Computed values

Within detailed balance with unit sticking on RPBE//rev-vdW-DF2, CH3CHCH2 on W(110) (remark: the same calculation in rev-vdW-DF2 missed its lab check on binding energies) is found to have a lg(k_des/s⁻¹) at T = 200 °C of 8.7, a lg(k_des/s⁻¹) at T = 300 °C of 10.3 and a lg(k_des/s⁻¹) at T = 400 °C of 11.4. Within DFT (r2SCAN), an O atom (bonded to 2 In and 1 Ga; 3.17 Å from the defect) at an O vacancy holding one H (charge +1; as H on metal; the missing O was bonded to 1 In, 1 Ga and 2 Zn; nearest metals Zn at 1.9 Å, Zn at 1.9 Å, In at 2.3 Å, Ga at 2.9 Å and Ga at 3.6 Å) in amorphous In-Ga-Zn oxide (In:Ga:Zn = 1:1:2) (remark: not checked against measurements; a learned potential made the glass; without the cell's charged background, about 0.2 eV higher per unit of positive charge; with the core hole its sign may differ) is found to have an O 1s binding energy shift without final-state effects, relative to the O average in the defect-free film of 0.11 eV and an initial-state O 1s core-level shift (CLS) from the same atom's binding energy in the pristine structure of 0.00 eV.